With r²SCAN, we obtain for tetragonal CuGaSnSe<sub>4</sub> [I-4, tetragonal] a D<sub>calc</sub> of 5.36 g/cm³, an energy above the lowest-energy combination of other phases of 7 meV atom⁻¹ and a cohesive energy E<sub>c</sub> of 3.38 eV/atom. Experiment gives CuGaSnSe4 (tetragonal) a density of 5.49 g/cm³ (directly measured).
Calculations on tetragonal Ta<sub>8</sub>Os [I4/mmm, tetragonal] with r2SCAN+rVV10 yield a D<sub>calc</sub> of 17.44 g/cm³, an energy above the lowest-energy combination of other phases of 8 meV atom⁻¹, a cohesive energy E<sub>c</sub> of 8.53 eV/atom and a density of states at the Fermi energy of 0.88 per eV per atom.
With r2SCAN+rVV10, we obtain for Hg4TeSe2S [I-42m] a D<sub>calc</sub> of 7.90 g/cm³, an energy above the lowest-energy combination of other phases of 30 meV atom⁻¹, a cohesive energy E<sub>c</sub> of 1.94 eV/atom and a density of states at the Fermi energy of 0.01 per eV per atom.
With r2SCAN+U, we obtain for rhombohedral AlCrO<sub>3</sub> [R-3, rhombohedral] a D<sub>calc</sub> of 4.62 g/cm³ and an energy above the lowest-energy combination of other phases of 12 meV atom⁻¹.
Calculations on tetragonal Ti<sub>3</sub>Te<sub>2</sub> [I4/mmm, tetragonal] with r2SCAN+D4 yield a D<sub>calc</sub> of 5.93 g/cm³, an energy above the lowest-energy combination of other phases of 78 meV atom⁻¹ and a density of states at the Fermi energy of 0.67 per eV per atom.
With r²SCAN, we obtain for monoclinic CaAl<sub>2</sub>O<sub>4</sub> [P2<sub>1</sub>/m, monoclinic] a D<sub>calc</sub> of 3.64 g/cm³, an energy above the lowest-energy combination of other phases of -13 meV atom⁻¹ and a cohesive energy E<sub>c</sub> of 6.27 eV/atom. Experimentally, CaAl2O4 (P21/c) has a density of 2.98 g/cm³ (printed as relative density).
With r2SCAN+rVV10, we obtain for anti-Th3P4-type Nd<sub>4</sub>Sb<sub>3</sub> a D<sub>calc</sub> of 7.39 g/cm³, an energy above the lowest-energy combination of other phases of 9 meV atom⁻¹ and a density of states at the Fermi energy of 0.99 per eV per atom.
With r2SCAN+U, we obtain for tetragonal GaV<sub>2</sub>O<sub>4</sub> [I4<sub>1</sub>/amd, tetragonal] a D<sub>calc</sub> of 5.32 g/cm³, an energy above the lowest-energy combination of other phases of -44 meV atom⁻¹ and a density of states at the Fermi energy of 0.13 per eV per atom.